Simulation summary

Formula	System	Functional	Remark	Result
clean Si(001)-2×1	band of the Ge-B stretch of BH2 bonded to two Ge (mixed with the skeletal bend at GeH bonded to B, Ge and two Si; the higher in wavenumber of 2 such; one mode per cell) at the reacting site after the step BH3(g) → BH2* + H* (at the two atoms of one dimer (bare Ge and bare Ge)), 2.4 nm² cell	rev-vdW-DF2	the product may have lower forms	average length of the bonds undergoing the stretching vibration 1.994 angstrom
β-phase Si3N4 (0001) surface with areal densities of 6.0 NH2/nm² and 6.0 NH/nm²	band of the antisymmetric Si-H stretch of SiH3 bonded to N (one mode per cell) at the reacting site after the step N-H* + SiH3(NiPr2) → N-SiH3* + HNiPr2, lateral cell size 1.5 nm²	r²SCAN+rVV10	the product may have lower forms	average length of the bonds undergoing the stretching vibration 1.492 angstrom; longitudinal Cartesian force constant between the bonded atoms 15.5 eV/Å²
bare (110)-oriented Mo	band of the C-C stretch of CH3 bonded to C (mixed with the rock of CH3 bonded to C; skeletal bend at S bonded to C and three Mo; one mode per cell) at the reacting site after the step EtSH → SEt* + H* (EtSH dissociates at a bond to H), lateral cell size 1.1 nm²	rev-vdW-DF2	the product may have lower forms	average length of the bonds undergoing the stretching vibration 1.515 angstrom
Cl-terminated Si0.5Ge0.5(100)-(2×1) (one Cl per dimer atom)	band of the Ge-Cl stretch of Cl bonded to Ge (4 modes per cell), lateral cell size 1.2 nm²	rev-vdW-DF2	one random arrangement of the alloy	average length of the bonds undergoing the stretching vibration 2.182 angstrom
α-cristobalite SiO2(101) with a single-silanol density of 4.9 nm⁻²	band of the Si-O stretch of O bonded to Hf and Si (mixed with the motion of the slab's own bonds; one mode per cell) at the reacting site after the step O-H* + Hf(MeCp)2Me(OMe) → O-Hf(MeCp)2(OMe)* + CH4, lateral cell size 1.6 nm²	PBEsol	the product may have lower forms	average length of the bonds undergoing the stretching vibration 1.609 angstrom
hydroxylated m-HfO2(-111) surface (OH coverage: 2.3 nm⁻² terminal, 2.3 nm⁻² bridging)	band of the Si-C stretch of CH3 bonded to Si (mixed with the rock of CH3 bonded to Si; 2 modes per cell) at the reacting site after the step O-H* + SiMe2(NMe2)2 → O-SiMe2(NMe2)* + HNMe2, lateral cell size 1.3 nm²	PBEsol	the product may have lower forms	average length of the bonds undergoing the stretching vibration 1.876 angstrom
H-passivated Ge(110) surface with one H bonded to each top-layer Ge	band of the Ge-H stretch of GeH bonded to three Ge (12 modes per cell), lateral cell size 1.4 nm²	rev-vdW-DF2	-	average length of the bonds undergoing the stretching vibration 1.559 angstrom
AlN(10-10) surface with each top-layer Al capped by one NH2 and each top-layer N by one H	band of the symmetric N-H stretch of weakly hydrogen-bonded NH2 bonded to Al (3 modes per cell) at the reacting site after the step N-H* + HfCl4 → N-HfCl3* + HCl, lateral cell size 0.9 nm²	rev-vdW-DF2	the product may have lower forms	average length of the bonds undergoing the stretching vibration 1.024 angstrom
fluorinated bixbyite In2O3(111), with 10.1 F per nm²	band of the In-F stretch of F bonded to In (one mode per cell), 1.8 nm² cell	rev-vdW-DF2	one of several forms of this termination	average length of the bonds undergoing the stretching vibration 1.982 angstrom
OH-functionalized 4H-SiC(0001) with one group per top-layer Si atom	band of the O-H stretch of hydrogen-bonded OH bonded to Si (one mode per cell) at the reacting site after the step O-H* + SiMe3(NMe2) → O-SiMe3* + HNMe2, lateral cell size 1.0 nm²	r²SCAN+rVV10	an idealized termination; the product may have lower forms	average length of the bonds undergoing the stretching vibration 0.965 angstrom; longitudinal Cartesian force constant between the bonded atoms 47.3 eV/Å²; HB length (H...C) 2.15 angstrom
fluorinated monoclinic ZrO2(-111), with 18.0 F per nm²	band of the Zr-F stretch of F bonded to two Zr (mixed with the antisymmetric Zr-F stretch of F bonded to three Zr; skeletal bend at Zr bonded to five F and three O; 6 modes per cell), lateral cell size 1.3 nm²	PBEsol	-	average length of the bonds undergoing the stretching vibration 2.014 angstrom
hydroxylated α-Al2O3(0001) with a bridging OH density of 15.3 nm⁻²	band of the C-C stretch of CH bonded to two C and Hf (mixed with the bend of CH bonded to two C and Hf; the 4th highest in wavenumber of 4 such; one mode per cell) at the reacting site after the step O-H* + Hf(MeCp)2Me(OMe) → O-Hf(MeCp)2(OMe)* + CH4, lateral cell size 1.4 nm²	rev-vdW-DF2	the product may have lower forms	average length of the bonds undergoing the stretching vibration 1.419 angstrom